In experiments on HoMnO3 (P63cm), the ordered moment is 3.5 μB (hexagonal YMnO3 type, for Mn, neutron diffraction). HoMnO3 (holmium manganese oxide) (P63cm) was studied in r2SCAN+D3 (remark: 4f moments left out), where its spin moment of Mn equals 3.16 μB. In the lab, MnO (Fm-3m) shows an ordered moment of 4.58 μB (for Mn). Within r2SCAN0, manganosite (MnO) is found to have a spin moment of Mn of 4.29 μB.